First-principles data

PBE0-D3(BJ)//ωB97X-D3(BJ) gives the reactant complex (RC) for Ga(CH₃)₃ + (CH₃)₃CNH₂ → Ga((CH₃)₃CNH)(CH₃)₂ + CH₄ (protolysis, gas phase) (singlet) (remark: not checked against measurements) an enthalpy at 298 K with respect to the infinitely separated reactants of -80.8 kJ mol⁻¹.